First-principles data

[PET-OMAD-S (machine-learned potential)] Al2NaKTe4 (space group No. 97), uniaxial strain ε = +3% along [001]: cell volume per atom = 30.2 A^3/atom
[DFT (PBEsol)] Pb2SnSeTe2 (space group Imm2), +1.6% biaxial strain in the (010) plane: E(ε) − E(0) = 5.633 meV per atom, average of the two in-plane principal stresses (tension taken as positive) = 1.729 GPa
[BLYP] pseudobrookite-type magnesium dititanate: E_form = -3.25 eV atom⁻¹ [measured: formation enthalpy -2509.3 kJ/mol (298 K, solution calorimetry)]
[SevenNet-l3i5+D3(BJ) (machine-learned potential)] GaTlZnO4 (space group No. 160) (remark: without LO-TO splitting): highest phonon wavenumber at q = 0 (without LO–TO splitting) = 580 1/cm